Formula; Space group; Case; Functional; Remark; Result; lab value
YAlSi; I41md; neutral Y vacancy, 30-atom cell, from the pure elements; HSE06; doubtful: it includes the strain energy of another functional's geometry; defect formation energy 3.6 eV; -
NbV2Ga2; No. 12; neutral missing vanadium atom (Va(V)), 30-atom supercell, elemental reference states; r²SCAN+D3(BJ); -; defect formation energy 2.6 eV; -
GeSi2N4; No. 11; substitutional indium impurity at the silicon site (In(Si)) (site 1 of 2), on 1 of 8 sublattice sites; HSE06; -; "calculated maximum gap around the Fermi energy 3.874 eV; cell spin magnetic moment 1 μB; maximum local spin moment 0.270 μB"; -
TlSbO4; No. 65; (100) slab, 10.3 Å thin film; r²SCAN; -; E_surf 1.9 J m-2; -
In4GaAl2N7; Cm; neutral In vacancy (site 4 of 4), 28-atom cell, from the pure elements; r²SCAN; -; defect formation energy 6.0 eV; -
CaRh2Ge2; No. 139; substitutional zirconium impurity at the calcium site (Zr(Ca)), on 1 of 5 sublattice sites; r²SCAN; -; "a-axis length 4.115 Å; c-axis length 10.32 Å; average bond length at the dopant site (16 nearest neighbors) 3.224 Å; volume change per atom -2.088 %"; -
CdHgZn4S6; No. 156; neutral interstitial hydrogen atom (H(i)), 36-atom supercell; sX-LDA; doubtful; "cell spin magnetic moment 0.500 μB; maximum local spin moment 0.123 μB"; -
La2Nb2O5S2; No. 139; -; r²SCAN; -; DOS near E_F (about ±0.4 eV) 0.363 states/eV per atom; -
Sc8MgZn3Ga4; Pm-3m; -; r²SCAN; -; "density 4.710 g/cm³; nearest-neighbor distance averaged over all atoms 2.881 Å; a-axis length 6.716 Å; Zn–neighbour distance averaged over the 8 closest atoms 2.890 Å; Mg–neighbour distance averaged over the 8 closest atoms 2.962 Å"; -
Pd6AuZn2; -; thin (010)-oriented layer, t_film ≈ 11 Å, surface ∥ parent {001}_tet, Cu replacing the outermost Pd; HISS; -; DOS near E_F (about ±0.2 eV) 0.256 states/eV per atom; -
CoGa2Al6; Immm; (001) surface, 12.4 Å film; r²SCAN; -; E_surf 1.0 J m-2; -
BaB6; No. 221; -; GGA-PBEsol; -; a-axis length 4.241 Å; a = 4.271 Å (CaB6 type, 300 K, X-ray diffraction)